* hydroxylated (001) face of anatase-phase TiO₂ bearing 4.7 terminal OH groups per square nanometer, surface Ti atom (bonded to 4 O, and to O of the adsorbate; 1.5 Å below the adsorbate-free surface's top heavy atom) beside the adsorbed product of the step OH* + tBuOH → OtBu* + H2O, θ = 0.78 nm⁻²: r²SCAN+rVV10 (remark: the real surface's full reconstruction is left out; the product may have lower forms) distance from Ti to its nearest bonded O neighbour 1.77 Å, longest Ti–O bond length 2.04 Å, Ti–O(ads) bond length 1.81 Å
* hydroxylated (0001) surface of α-Al₂O₃ with a bridging OH density of 15.3 nm⁻², Ti atom (bonded to 4 O, and to O of the surface) of intact adsorbed Ti(OEt)4, θ = 0.73 nm⁻²: r²SCAN+rVV10 distance from Ti to its nearest bonded O neighbour 1.80 Å, longest Ti–O bond length 1.87 Å, adsorbate–substrate bond distance d(Ti–O) 2.25 Å, vertical position with respect to the top non-H surface atom prior to adsorption 2.4 Å